DFT results

compound  case  functional  remark  G(reactant complex) − G(separated reactants) at 25 °C [kJ mol⁻¹]  Gibbs free energy of the first transition state (Si-O bond formation and H transfer) relative to the separated reactants at 25 °C [kJ mol⁻¹]  Gibbs free energy of the intermediate (adduct) relative to the separated reactants at 25 °C [kJ mol⁻¹]  G(TS2) − G(separated reactants) for Si–N bond breaking with H transfer at 25 °C [kJ mol⁻¹]  Gibbs free energy of the product complex relative to the separated reactants at 25 °C [kJ mol⁻¹]
Si–N bond-breaking reaction between OH⁻ and a cluster mimicking silicon nitride (SiF3-NHSiH3) under aqueous conditions  no further explicit waters, etchant at 1 mol/L, associative path  r²SCAN-D4/SMD//B3LYP-D4  this method missed its lab check; with so few waters the separated reactants lie too high, so the etchant seems too reactive  -52.4  1.2  -134.0  -29.6  -110.6